DFT results

Q: What does GGA-PBEsol give for ZnTi2 [P-62m] (remark: doubtful: the cell is unstable against strain in DFT)?
A: The elastic constant C11 is 104.2 GPa, the elastic constant C12 is 129.1 GPa, the elastic constant C13 is 92.18 GPa, the elastic constant C33 is 189.6 GPa and the elastic constant C44 is 44.97 GPa.

Task: estimate the SevenNet-l3i5 (machine-learned potential) result for ZnCaO2 [R-3m].
Answer: elastic constant C11 85.96 GPa, elastic constant C12 30.15 GPa, elastic constant C13 48.17 GPa, elastic constant C33 249.2 GPa and elastic constant C44 -1.78 GPa

Q: What does EAM (force field) give for Al2NiMo [Fm-3m]?
A: The elastic constant C11 is 62.73 GPa, the elastic constant C12 is 93.29 GPa and the elastic constant C44 is 35.75 GPa.

Task: estimate the MACE-MPA-0 (machine-learned potential) result for MgSrBr2 [R-3m].
Answer: elastic constant C11 9.59 GPa, elastic constant C12 2.46 GPa, elastic constant C13 0.34 GPa, elastic constant C33 7.08 GPa and elastic constant C44 0.25 GPa

Task: estimate the MACE-MPA-0 (machine-learned potential) result for AgSrPO4 [I-4].
Answer: elastic constant C11 65.36 GPa, elastic constant C12 48.06 GPa, elastic constant C13 41.73 GPa, elastic constant C33 46.35 GPa and elastic constant C44 -1.16 GPa

Task: estimate the PET-OMAD-S (machine-learned potential) result for AuBa2Si [R3m].
Answer: elastic constant C11 55.27 GPa, elastic constant C12 5.56 GPa, elastic constant C13 0.41 GPa, elastic constant C33 -0.11 GPa and elastic constant C44 -0.04 GPa

Q: What does GAM give for Be4NaAs3 [P4/mmm] (remark: doubtful: the cell is unstable against strain in DFT)?
A: The elastic constant C11 is 143.8 GPa, the elastic constant C12 is -6.61 GPa, the elastic constant C13 is 15.29 GPa, the elastic constant C33 is 68.81 GPa and the elastic constant C44 is -5.10 GPa.

Task: estimate the SOGGA11 result for RhAg2O2F [P-3m1] (remark: doubtful: the cell is unstable against strain in DFT).
Answer: elastic constant C11 113.5 GPa, elastic constant C12 68.33 GPa, elastic constant C13 57.41 GPa, elastic constant C33 65.08 GPa and elastic constant C44 -72.23 GPa

Q: What does PET-OMAD-S (machine-learned potential) give for TiTaSi [P4/nmm] (remark: doubtful: the cell is unstable against strain in DFT)?
A: The elastic constant C11 is 164.5 GPa, the elastic constant C12 is 188.0 GPa, the elastic constant C13 is 86.76 GPa, the elastic constant C33 is 322.7 GPa and the elastic constant C44 is 61.10 GPa.

Task: estimate the GGA-PBEsol result for ZnPb3S2Se2 [R3m] (remark: doubtful: the cell is unstable against strain in DFT).
Answer: elastic constant C11 -92.21 GPa, elastic constant C12 214.2 GPa, elastic constant C13 38.95 GPa, elastic constant C33 75.24 GPa and elastic constant C44 -98.93 GPa

Task: estimate the SevenNet-l3i5 (machine-learned potential) result for LiIrO2 [P-3m1] (remark: doubtful: the cell is unstable against strain in DFT).
Answer: elastic constant C11 181.3 GPa, elastic constant C12 123.1 GPa, elastic constant C13 46.27 GPa, elastic constant C33 256.9 GPa and elastic constant C44 -2.95 GPa

Task: estimate the GGA-PBEsol result for BiZnO2I [I4mm] (remark: doubtful: the cell is unstable against strain in DFT).
Answer: elastic constant C11 108.3 GPa, elastic constant C12 47.60 GPa, elastic constant C13 8.86 GPa, elastic constant C33 41.54 GPa and elastic constant C44 -15.16 GPa